Simulation summary

Y2GeCl2 (P-3m1) was studied in HSE06+D3, where its atomic volume equals 26.9 A^3/atom.